- strontiofluorite (SrF<sub>2</sub>): derived from diffusion Monte Carlo on cohesion (with LDA's fixed nodes) and from the RPA on formation and cohesion (on r2SCAN's orbitals) amount by which the random phase approximation underestimates the cohesive energy 0.22 eV/atom